Compound	System	Functional	Remark	Result
amorphous form of InGaZnO4	O atom (of a hydroxyl; neighbours Zn at 1.99 Å (which has 4 O), In at 2.18 Å (6 O), Zn at 2.31 Å (5 O); H at 0.978 Å; 0.98 Å from the defect) at interstitial H (charge +1; as a hydroxyl; nearest metals Zn at 2.3 Å, In at 2.5 Å, Zn at 2.6 Å, Ga at 2.6 Å and Zn at 2.8 Å)	r²SCAN	such values missed their lab check; a learned potential made the glass	¹⁷O quadrupole coupling C_Q (eQV_zz/h) -6.32 MHz; EFG asymmetry parameter η 0.76
a free-standing (-201) film of 2 cation layers cut from θ (C2/m) Al2O3	indexed on a 11.8 × 2.9 × 5.6 Å cell, bare	LDA on r2SCAN+rVV10 geometries	not checked against measurements	energy of the crystal that it was cut from relative to the bulk α (corundum, R-3c) phase 127.8 meV per cation
gas-phase dissociative ionization e⁻ + Al(EtCp)Me2 → Al(EtCp)Me⁺ + CH3 + 2 e⁻	-	B2GP-PLYP-D3(BJ)//ωB97X-D3(BJ)	not checked against measurements	E_th (thermochemical, 0 K) 8.08 eV
monoclinic hafnium oxide	interstitial H neighboring substitutional Al on the Hf site (H_i–Al_Hf), in its lowest form at each charge	HSE06	not checked against measurements	ε(0/2-) − E_v 4.44 eV; pressure dependence of the (0/-2) level above E_V, d(E_T − E_V)/dP 4 meV/GPa; pressure coefficient of the energy separation from the (0/-2) level up to the CBM -3 meV/GPa